DFT results

Compound; Theory; Remark; Kubo-Greenwood resistivity at 300 K [μΩ-cm]
non-crystalline Zr78P22 (at.%); r2SCAN; a learned potential made the glass; 191
amorphous Zr67W28Ir5; r2SCAN; "a learned potential made the glass; some cells are partly ordered"; 153
non-crystalline Ni69La25P6 (at.%); r2SCAN; a learned potential made the glass; 237
non-crystalline W79Ta21 (at.%); r2SCAN; "a learned potential made the glass; some cells are partly ordered"; 140
non-crystalline Ni56Ir28P16 (at.%); r2SCAN; a learned potential made the glass; 117
non-crystalline Zr73W27 (at.%); r2SCAN; a learned potential made the glass; 142
amorphous Ni52B40P8; r2SCAN; a learned potential made the glass; 191
non-crystalline Ni61Al25Nb9Ta5 (at.%); r2SCAN; "a learned potential made the glass; some cells are partly ordered"; 162
non-crystalline Ti57Cu33B10 (at.%); r2SCAN; a learned potential made the glass; 195
non-crystalline Mo58Cu23Zr19 (at.%); r2SCAN; a learned potential made the glass; 132
non-crystalline W52Ni37Al11 (at.%); r2SCAN; "a learned potential made the glass; some cells are partly ordered"; 151
non-crystalline Zr67W28Si5 (at.%); r2SCAN; a learned potential made the glass; 153
W52Hf8B40 glass (at.%); r2SCAN; a learned potential made the glass; 183
non-crystalline Cu20Zr80; r2SCAN; a learned potential made the glass; 158
non-crystalline Zr67La14B19 (at.%); r2SCAN; a learned potential made the glass; 171
non-crystalline Ti39Al30W25Ta6 (at.%); r2SCAN; "a learned potential made the glass; some cells are partly ordered"; 191
non-crystalline Mo72Al28 (at.%); r2SCAN; "a learned potential made the glass; some cells are partly ordered"; 145
non-crystalline Ni57Ta43 (at.%); r2SCAN; a learned potential made the glass; 165
non-crystalline Zr65Cu35 (at.%); r2SCAN; a learned potential made the glass; 157
non-crystalline Al40Ca60; r2SCAN; a learned potential made the glass; 236
amorphous Mo72B28; r2SCAN; a learned potential made the glass; 141
non-crystalline Zr78Ni22 (at.%); r2SCAN; a learned potential made the glass; 156
amorphous Zr78Nb22; r2SCAN; a learned potential made the glass; 140
non-crystalline Mo50Ni50; r2SCAN; "a learned potential made the glass; some cells are partly ordered"; 116